Simulation summary

With r²SCAN+U and HSE06, we obtain for VZnMg6O8 (P4/mmm) a frequency of the strongest IR mode of 367 cm^-1, an IR intensity of the most intense mode of 3210 km/mol, a sum of IR intensities of 9623 km/mol and a wavenumber of the highest-lying longitudinal polar phonon of 696 cm^-1.
With r²SCAN+rVV10, we obtain for AsTeSe (C2/m) a distance to the convex hull of 38 meV atom⁻¹, a cohesive energy of 2.80 eV/atom, a volumetric mass density of 5.52 g/cm^3 and a formation energy with SOC of -0.038 eV/atom.
With r²SCAN, we obtain for ZnY2S4 (Pnma) (absolute temperature 300 K) a median mean free path of heat-carrying phonons of 100 nm, a median speed of heat-carrying phonons of 2.5 km s⁻¹ and a median phonon scattering time for heat-carrying modes of 30 ps.
With r²SCAN+rVV10, we obtain for Mg2SrSb2 (P-3m1) an average phonon frequency of the Sr atoms of 102 cm^-1, an average phonon frequency of the Mg atoms of 215 cm^-1 and an average phonon frequency of the Sb atoms of 107 cm^-1.
Calculations on La3(BO3)S3 (P-1) (at 600 K) with r²SCAN yield a lattice component of thermal conductivity (κ_l) of 1.5 W m-1 K-1, a lattice thermal conductivity κ_l in the absence of isotopic disorder of 1.5 W m-1 K-1, a lattice thermal conductivity of a polycrystal with 100 nm grains of 1.2 W m-1 K-1, a lattice thermal diffusivity (D_lat) of 0.74 mm²/s, a volumetric heat capacity at constant volume of 1.99 MJ/(m³ K) and a heat-capacity-weighted anharmonic phonon linewidth as a percentage of frequency of 5.1.
Calculations on MoP4 (C2/c) with HSE06+SOC yield an intrinsic carrier concentration at room temperature of 5.5e+18 per cm³, an intrinsic carrier concentration at 600 K of 2.2e+19 per cm³ and an intrinsic carrier concentration at 900 K of 4.9e+19 per cm³.
Calculations on MgPdF6 (P-31c) (at 600 K) with r²SCAN yield an ω at 50% κ_ph accumulation (100 nm grains) of 73 cm^-1 and an ω at 90% κ_ph accumulation (100 nm grains) of 232 cm^-1.
Calculations on germanium triphosphide (R-3m) with r²SCAN yield a plasma frequency along the a axis of 3.9 eV and a Drude plasma energy ħω_p in the c direction of 5.2 eV.